First-principles data

crystal & space group & functional & result \\
\hline
Fe-Ir compound FeIr5 & No. 38 & r2SCAN meta-GGA & states at Fermi level with spin-orbit coupling 0.93 per eV per atom; cohesive energy with spin-orbit coupling 6.11 eV/atom \\
La-Pt-Ga compound La3Pt2Ga4 & No. 12 & r2SCAN meta-GGA & states at Fermi level with spin-orbit coupling 0.37 per eV per atom \\
Ca-Yb-Hg-Sn compound CaYbHg2Sn2 & No. 156 & r2SCAN meta-GGA & states at Fermi level with spin-orbit coupling 0.23 per eV per atom \\
Sc-Pt-Zn compound Sc4Pt2Zn3 & No. 164 & r2SCAN meta-GGA & states at Fermi level with spin-orbit coupling 0.56 per eV per atom; cohesive energy with spin-orbit coupling 4.21 eV/atom \\
yttrium zinc telluride (Y6ZnTe5) & No. 12 & r2SCAN+rVV10 & states at Fermi level with spin-orbit coupling 0.36 per eV per atom \\
gold silicide (Au4Si) & No. 20 & r2SCAN meta-GGA & states at Fermi level with spin-orbit coupling 0.10 per eV per atom \\
Ta-W compound Ta14W & No. 136 & r2SCAN meta-GGA & states at Fermi level with spin-orbit coupling 0.66 per eV per atom; cohesive energy with spin-orbit coupling 7.54 eV/atom \\
La4IrTeS2 & P2/m & r2SCAN+rVV10 & states at Fermi level with spin-orbit coupling 0.62 per eV per atom \\
Nb-Pt-Au compound NbPtAu & No. 63 & r2SCAN meta-GGA & states at Fermi level with spin-orbit coupling 0.58 per eV per atom \\
Y-Ni-Au compound Y8NiAu2 & No. 12 & r2SCAN meta-GGA & states at Fermi level with spin-orbit coupling 0.75 per eV per atom \\
Rh-Pt-Ga compound Rh3PtGa2 & No. 10 & r2SCAN meta-GGA & states at Fermi level with spin-orbit coupling 0.67 per eV per atom \\
Hf-Rh-Pd compound Hf3Rh2Pd2 & No. 12 & r2SCAN meta-GGA & states at Fermi level with spin-orbit coupling 0.47 per eV per atom \\